CaPd2GaGe in P4/nmm, (100) surface, 4.2 Å film
functional: HSE06
remark: doubtful: it includes the strain energy of another functional's geometry
surface energy: 1.0 J/m2